First-principles data

formula & space group & functional & result \\
\hline
PbZr2O2 & I4/mmm & r2SCAN meta-GGA & mean Bader charge on lead atoms -1.32 e; mean Bader charge on zirconium atoms 2.04 e; mean Bader charge on oxygen atoms -1.37 e \\
Mg4NiGa3 & Pmm2, No. 25 & r2SCAN meta-GGA & mean Bader charge on magnesium atoms 1.52 e; mean Bader charge on nickel atoms -1.73 e; mean Bader charge on gallium atoms -1.45 e \\
K2Y(CO3)(PO4) & P2_1/m, No. 11 & r2SCAN meta-GGA & mean Bader charge on potassium atoms 0.89 e; mean Bader charge on yttrium atoms 2.31 e; mean Bader charge on carbon atoms 2.35 e; mean Bader charge on phosphorus atoms 3.87 e; mean Bader charge on oxygen atoms -1.47 e \\
type-I clathrate Sn & - & r2SCAN meta-GGA & mean Bader charge on tin atoms 0.00 e \\
Rb3EuSi2O7 & P6_3/mmc, No. 194 & r2SCAN meta-GGA & mean Bader charge on rubidium atoms 0.85 e; mean Bader charge on europium atoms 2.16 e; mean Bader charge on silicon atoms 3.31 e; mean Bader charge on oxygen atoms -1.62 e \\
FrHS2O7 & P-1 & r2SCAN meta-GGA & mean Bader charge on francium atoms 0.96 e; mean Bader charge on hydrogen atoms 0.68 e; mean Bader charge on sulfur atoms 3.96 e; mean Bader charge on oxygen atoms -1.37 e \\
Tl2AgUSe4 & P2/m, No. 10 & r²SCAN+rVV10 & mean Bader charge on thallium atoms 0.55 e; mean Bader charge on silver atoms 0.40 e; mean Bader charge on uranium atoms 1.97 e; mean Bader charge on selenium atoms -0.87 e \\
TaPt2Se3 & P21/m & r²SCAN+rVV10 & mean Bader charge on platinum atoms -0.33 e; mean Bader charge on tantalum atoms 1.78 e; mean Bader charge on selenium atoms -0.37 e \\
MgWPt6 & P4/mmm, No. 123 & r2SCAN meta-GGA & mean Bader charge on magnesium atoms 1.65 e; mean Bader charge on tungsten atoms 1.46 e; mean Bader charge on platinum atoms -0.52 e \\
Y5CuW8O32 & C2, No. 5 & r2SCAN meta-GGA & mean Bader charge on yttrium atoms 2.33 e; mean Bader charge on copper atoms 0.95 e; mean Bader charge on tungsten atoms 3.10 e; mean Bader charge on oxygen atoms -1.17 e \\
TaMoRh6 & P4/mmm, No. 123 & r2SCAN meta-GGA & mean Bader charge on tantalum atoms 1.58 e; mean Bader charge on molybdenum atoms 1.04 e; mean Bader charge on rhodium atoms -0.44 e \\
C14H6Cl2F4N6 & P2_1/c, No. 14 & r²SCAN+rVV10 & mean Bader charge on carbon atoms 0.52 e; mean Bader charge on hydrogen atoms 0.27 e; mean Bader charge on nitrogen atoms -0.97 e; mean Bader charge on chlorine atoms -0.20 e; mean Bader charge on fluorine atoms -0.67 e \\
Rb2AsF5 & Cmcm, No. 63 & r2SCAN meta-GGA & mean Bader charge on rubidium atoms 0.92 e; mean Bader charge on arsenic atoms 2.02 e; mean Bader charge on fluorine atoms -0.77 e \\
ScNiRuZn & F-43m, No. 216 & r2SCAN meta-GGA & mean Bader charge on scandium atoms 1.50 e; mean Bader charge on nickel atoms -0.56 e; mean Bader charge on ruthenium atoms -1.01 e; mean Bader charge on zinc atoms 0.08 e \\
Fr2KLaCl6 & Fm-3m, No. 225 & r²SCAN+rVV10 & mean Bader charge on francium atoms 0.91 e; mean Bader charge on potassium atoms 0.84 e; mean Bader charge on lanthanum atoms 2.10 e; mean Bader charge on chlorine atoms -0.79 e \\
Fe14NiIr & Cmmm, No. 65 & r2SCAN meta-GGA & mean Bader charge on iron atoms 0.11 e; mean Bader charge on nickel atoms -0.29 e; mean Bader charge on iridium atoms -1.24 e \\
Cu3CrF8 & C2, No. 5 & r²SCAN+U & mean Bader charge on copper atoms 1.24 e; mean Bader charge on chromium atoms 2.04 e; mean Bader charge on fluorine atoms -0.72 e \\
beta-AgGaO2 & - & r2SCAN meta-GGA & mean Bader charge on silver atoms 0.62 e; mean Bader charge on gallium atoms 1.94 e; mean Bader charge on oxygen atoms -1.28 e \\
MoNiPt2 & Pmmn, No. 59 & r2SCAN meta-GGA & mean Bader charge on molybdenum atoms 1.18 e; mean Bader charge on nickel atoms 0.10 e; mean Bader charge on platinum atoms -0.64 e \\
CaGaO2Br & C2/m, No. 12 & r2SCAN meta-GGA & mean Bader charge on calcium atoms 1.59 e; mean Bader charge on gallium atoms 1.94 e; mean Bader charge on oxygen atoms -1.37 e; mean Bader charge on bromine atoms -0.80 e \\
Mg2PdGa3 & P63/mmc & r2SCAN meta-GGA & mean Bader charge on magnesium atoms 1.59 e; mean Bader charge on palladium atoms -1.51 e; mean Bader charge on gallium atoms -0.56 e \\
Ba3Cu2Ga2 & C2/m & r2SCAN meta-GGA & mean Bader charge on barium atoms 1.12 e; mean Bader charge on copper atoms -0.71 e; mean Bader charge on gallium atoms -0.97 e \\
LaIn2GaBr6 & R3 & r²SCAN+rVV10 & mean Bader charge on lanthanum atoms 1.99 e; mean Bader charge on indium atoms 0.75 e; mean Bader charge on gallium atoms 0.70 e; mean Bader charge on bromine atoms -0.70 e \\
Nb3AsS3 & P63/m & r2SCAN meta-GGA & mean Bader charge on niobium atoms 1.42 e; mean Bader charge on arsenic atoms -1.18 e; mean Bader charge on sulfur atoms -1.03 e \\
buetschliite (K2Ca(CO3)2) & - & r2SCAN meta-GGA & mean Bader charge on potassium atoms 0.87 e; mean Bader charge on calcium atoms 1.65 e; mean Bader charge on carbon atoms 2.36 e; mean Bader charge on oxygen atoms -1.35 e \\
Ca2InAlF8 & P2/m & r2SCAN meta-GGA & mean Bader charge on calcium atoms 1.70 e; mean Bader charge on indium atoms 0.95 e; mean Bader charge on aluminum atoms 2.64 e; mean Bader charge on fluorine atoms -0.88 e \\
Nd2CoPtO6 & P2_1/c, No. 14 & r²SCAN+U & mean Bader charge on neodymium atoms 2.22 e; mean Bader charge on cobalt atoms 1.41 e; mean Bader charge on platinum atoms 1.50 e; mean Bader charge on oxygen atoms -1.23 e \\
KSi2P3 & C2/c, No. 15 & r2SCAN meta-GGA & mean Bader charge on potassium atoms 0.81 e; mean Bader charge on silicon atoms 2.08 e; mean Bader charge on phosphorus atoms -1.66 e \\
YScRuPd & F-43m, No. 216 & r2SCAN meta-GGA & mean Bader charge on yttrium atoms 1.58 e; mean Bader charge on scandium atoms 1.54 e; mean Bader charge on ruthenium atoms -1.68 e; mean Bader charge on palladium atoms -1.43 e \\
Ba2CuTaO6 & Fm-3m, No. 225 & r2SCAN meta-GGA & mean Bader charge on barium atoms 1.59 e; mean Bader charge on copper atoms 1.47 e; mean Bader charge on tantalum atoms 2.91 e; mean Bader charge on oxygen atoms -1.26 e \\
RbNpF6 & R-3, No. 148 & r²SCAN+U & mean Bader charge on rubidium atoms 0.94 e; mean Bader charge on neptunium atoms 3.04 e; mean Bader charge on fluorine atoms -0.66 e \\
Ti2RhIr5 & Pbam, No. 55 & r2SCAN meta-GGA & mean Bader charge on titanium atoms 1.63 e; mean Bader charge on rhodium atoms -0.33 e; mean Bader charge on iridium atoms -0.59 e \\